{"compound": "SrCa2As2", "space_group": "P-3m1", "method": "DFT (PBEsol)", "volume [Å³/atom]": 30}
{"compound": "KCuCl2", "space_group": "R-3m, rhombohedral", "system": "ε_biax = +1% in the (0001) plane", "method": "DFT (r2SCAN)", "lowest optical phonon at the zone centre (negative if imaginary) [cm⁻¹]": 87.52, "mean electronic relative permittivity": 2.229, "long-wavelength refractive index (mean over directions)": 1.493, "birefringence (extraordinary less ordinary index)": 0.124}